First-principles data

compound & space group & case & functional & energy in RPBE above the mixture of its competing phases [meV per atom] \\
\hline
HfSc$_2$MgDy$_6$S$_{14}$ & P2/m & compare: mixture & RPBE against the same mixture relaxed again & 3 \\
SnLi$_2$Na & Fm$\bar{3}$m & compare: mixture & RPBE against the same mixture relaxed again & 33 \\
AgPtMg$_2$ & Fm$\bar{3}$m & compare: mixture & RPBE against the same mixture relaxed again & -11 \\
In3S4 & Fd-3m & compare: mixture & RPBE against the same mixture relaxed again & 64 \\